## CrO2 in Pbcn, element: Li
the filling of voids (a learned potential's choice of filling) results
number of Li atoms inserted per formula unit: 1